First-principles data

Crystal & Symmetry & System & Functional & B0 [GPa] \\
\hline
Cs2TaNbTe6 & Fm-3m & - & DFT (r2SCAN) & 48 \\
hexagonal ZrW2 & #194 & non-spin-polarized & DFT (r2SCAN) & 221 \\
CoBe & Pm-3m & - & DFT (r2SCAN) & 208 \\
mawbyite (PbFe2(AsO4)2(OH)2) & - & - & DFT (r2SCAN) & 94 \\
BaPb2IF5 & P4/nmm & - & r²SCAN+rVV10 & 43 \\
hexagonal BaAgBi & #194 & - & r²SCAN+rVV10 & 41 \\
MoO3 & P21/m & no spin & r²SCAN+rVV10 & 46 \\
orthorhombic SrCeF6 & #38 & - & r²SCAN+rVV10 & 81 \\